Simulation summary

| Formula | Symmetry | Case | Functional | Remark | Transition level above the valence band top at -2% biaxial strain in the (001) plane (+1/0) [eV] |
|---|---|---|---|---|---|
| rhombohedral LaAlO3 | R-3c | F on O's site next to N on O's site, in its lowest form at each charge | hybrid DFT (HSE06) | rough, as the host's stress is far from linear; the supercell may bias an open shell's anisotropy; its two charges lie on unlike sites or axes; it may have changed its form; not checked against measurements | 1.843 |
| wurtzite GaN | P63mc | Fe on Ga's site next to a vacancy of Ga, in its lowest form at each charge | hybrid DFT (HSE06) | the spin is unsure; it may have changed its form; not checked against measurements | 0.542 |
| monoclinic zirconium(IV) oxide | #14 | nearest-neighbor N_O–La_Zr pair, ground-state structure at each charge state q | hybrid DFT (HSE06) | the supercell may bias an open shell's anisotropy; its two charges lie on unlike sites or axes; it may have changed its form; not checked against measurements | 1.917 |